Ir2In5 (space group C2/c); r²SCAN; near-Fermi-level density of states (DOS, window half-width ≈ 0.4 eV) 0.264 states/eV per atom
ZrRhPdNi (space group Pmmm), gold replacing rhodium (Au_Rh), substituted fraction x = 1/8; r²SCAN (remark: doubtful); net spin magnetization integrated over the cell 2.376 μ_B